First-principles data

[r²SCAN] fluorine diffusion along the (10-12)[1-210] symmetric tilt grain boundary in hexagonal close-packed ruthenium (remark: this method missed its lab check): vacancy-mediated migration barrier of substitutional F on Ru sites along [1-210], as an F–vacancy pair = 2.21 eV, vacancy-mediated migration barrier of substitutional F on Ru sites along [10-1-1], as an F–vacancy pair = 2.86 eV, fluorine interstitial migration energy in the [1-210] direction = 0.61 eV, fluorine interstitial migration energy in the [10-1-1] direction = 2.65 eV